{"compound": "Au7ZnIn2Sb2", "space_group": "I4/mmm", "method": "r²SCAN", "ρλ along the worst axis [×10⁻¹⁶ Ω m²]": 42.7}
{"compound": "La2MgHf", "space_group": "P4/mmm", "method": "r²SCAN", "ρλ along the worst axis [×10⁻¹⁶ Ω m²]": 26.8}